{"compound": "MgZn3Se2Te2", "space_group": "Pm", "method": "DFT (r2SCAN)", "hole mass (harmonic mean over directions) [m_e]": 0.274}